First-principles data

Compound  Symmetry  Theory  Theoretical band-gap energy [eV]
MgYIr2Ga2  P-3m1  revTPSS  0.00